Computed values

According to r2SCAN+U, NiRu(BO₃)₂ (R3̄, No. 148) has a density of 5.10 g/cm³ and an energy above competing phases of 33 meV/atom.
According to r2SCAN, MgAl₃SiP₅ (P1, No. 1) has a density of 2.31 g/cm³ and a cohesive energy of 4.05 eV/atom.
At the r2SCAN level, Mg₂RhPdIn₂ (P4̄m2, No. 115) shows a density of 6.53 g/cm³, an energy above competing phases of 15 meV/atom, a cohesive energy of 3.48 eV/atom and a states at Fermi level of 0.38 per eV per atom.
At the r2SCAN+rVV10 level, SrBe₂B (Cmmm, No. 65) shows a density of 3.01 g/cm³, an energy above competing phases of 335 meV/atom, a cohesive energy of 3.86 eV/atom and a states at Fermi level of 0.35 per eV per atom.